Computed values

| crystal | space group | functional | calculated band-gap energy [eV] |
|---|---|---|---|
| SeO2 | Ama2 | DFT-LDA | 3.42 |